DFT results

hexagonal AlN (P63mc) with Pb substituting for 2.78% of the Al atoms (1.3×10²¹ cm⁻³), neutral dopants arranged periodically, fixed undoped r2SCAN cell, without spin-orbit interaction by DFT (r2SCAN) (remark: not checked against measurements) -> theoretical mean energy of the minority-spin Pb s level in the gap (above the valence band edge) 3.46 eV, theoretical bottom of the minority-spin Pb s level in the gap (above the valence band edge) 3.27 eV, theoretical top of the minority-spin Pb s level in the gap (above the valence band edge) 3.56 eV, filling of the minority-spin Pb s level in the gap 0.0 %, share on Pb of the minority-spin Pb s level in the gap 34 %